BS in Fmm2 by rVV10 → cell volume per atom 14.0 Å³/atom
CuGaSeTe in I212121, biaxial ε∥ = +0.8%, (100) plane by HSE06 → cell volume per atom 25.0 Å³/atom
ZnGeN2 in I-42d by PBEsol → mh* (harmonic average over directions) 0.406 mₑ, shear modulus (VRH average) 97.71 GPa, aggregate Young's modulus Y (VRH) 248.7 GPa, second-order elastic constant C11 260.3 GPa, second-order elastic constant C12 138.5 GPa
Zn6TiO8 in Fm-3m by PBEsol → lowest q = 0 optical phonon frequency ν_opt (minus sign if imaginary) 60.38 1/cm, direction-averaged optical dielectric constant 5.314, directionally averaged long-wavelength refractive index 2.305, Δn (ne − no) 0.000